Computed values

According to r²SCAN, CdO3Zn2 (Imm2) has a volume of 13.1 Å³ per atom.

According to r²SCAN, C3GeNb6 (P2_1/m) has a net moment of 0.00 μB per atom.

At the r²SCAN level, LuO6Sb3 (R-3) shows a bulk modulus of 51 GPa.

According to r²SCAN, tetragonal PtS has a static permittivity of 13.7.